## SiC (space group P63/mmc), (10-10) face, 12.5 Å film
PBE+D3(BJ) results
remark: doubtful: it includes the strain energy of another functional's geometry
surface energy: 3.69 J/m²
lab value: SiC (phase not stated): mean surface energy = 2.8 J/m² (ceramic)

## TaW2 (space group Fmmm), (001) face, 13.5 Å film
SevenNet-l3i5 (machine-learned potential) results
surface energy: 2.91 J/m²

## IrSi (space group P213), (001) face, 7.1 Å film
PET-MAD-S 1.6 (machine-learned potential) results
surface energy: 1.37 J/m²

## CoNiSi (space group Pnma), (100) face, 7.4 Å film
PBEsol results
surface energy: 2.57 J/m²

## RbKCl2 (space group P4/mmm), (110) face, 6.3 Å film
MACE-MPA-0 (machine-learned potential) results
surface energy: 0.14 J/m²

## Ga2PBi (space group R3m), (11-20) face, 4.2 Å film
AM05 results
remark: doubtful: it includes the strain energy of another functional's geometry
surface energy: 0.31 J/m²

## CdHgTe2 (space group P3m1), (11-20) face, 4.6 Å film
LDA results
remark: doubtful: it includes the strain energy of another functional's geometry
surface energy: 0.25 J/m²

## rutile HfO2, (001) face, 9.6 Å film
r²SCAN results
surface energy: 1.95 J/m²

## chalcopyrite CuGaSe2 (space group I-42d), (110) face, 5.9 Å film
PET-MAD-S 1.6+D3(BJ) (machine-learned potential) results
surface energy: 0.58 J/m²

## Cu2Sb-type MnAlGe (space group P4/nmm), (100) surface, 9.7 Å film
MACE-MPA-0 (machine-learned potential) results
surface energy: 1.42 J/m²

## bridgmanite (MgSiO3), (100) face, 9.9 Å film
PBE results
remark: doubtful: it includes the strain energy of another functional's geometry
surface energy: 1.36 J/m²

## rutile MoO2, (001) face, 4.0 Å film
revPBE results
remark: doubtful: it includes the strain energy of another functional's geometry
surface energy: 1.16 J/m²